With r²SCAN+rVV10, we obtain for P2Te in P21/m a density of states within about 0.2 eV of the Fermi level of 0.041 states/eV per atom.
With DFT (r2SCAN), we obtain for trigonal Co₂NiSi₆ in P3̄m1, no. 164 a density of states within about 0.2 eV of the Fermi level of 0.209 states/eV per atom.
With hybrid DFT (HSE06), we obtain for tetragonal ordered Ba₀.₅Ca₀.₅MoN in P4̄m2, no. 115 a density of states within about 0.2 eV of the Fermi level of 0.262 states/eV per atom.
With DFT (r2SCAN), we obtain for tetragonal VPt₅ in P4/mmm, no. 123 a density of states within about 0.2 eV of the Fermi level of 1.113 states/eV per atom.
With LAK, we obtain for orthorhombic Ta₅W in Cmmm, no. 65 a density of states within about 0.2 eV of the Fermi level of 1.006 states/eV per atom.
With DFT (r2SCAN), we obtain for trigonal AuSnSb in P3m1, no. 156 (under 6 GPa pressure) a density of states within about 0.2 eV of the Fermi level of 0.394 states/eV per atom and a mean Fermi velocity of 12.04 10⁵ m/s.
With OFR2, we obtain for trigonal SrMgAg₂Zn₂ in P3̄m1, no. 164 a density of states within about 0.2 eV of the Fermi level of 0.419 states/eV per atom.
Calculations on trigonal InAl₃P₃Bi in P3m1, no. 156 (under 4.5 GPa pressure) with N12 yield a density of states within about 0.2 eV of the Fermi level of 0.126 states/eV per atom.